Simulation summary

strontium hafnium sulfide (Sr₂Hf₂S₇) [C2/m] by r2SCAN+rVV10 -> density 5.04 g/cm^3, energy above the convex hull of competing phases 187 meV/atom, energy of cohesion 5.27 eV atom⁻¹